- Si dangling-bond defect with mixed Si2O back-bonding near the Si(001)-SiO2 interface (model 3), 0.7 Å into the Si from interface 2, total charge 0, reaction: Si-H + H′2 → Si-H′ + HH′: r²SCAN+rVV10 (remark: one path at one site in one model; the products have a lower arrangement; the same calculation in HSE06 missed its lab check) energy of the final state relative to the neutral passivated site alone and H2 in the gas 0.77 eV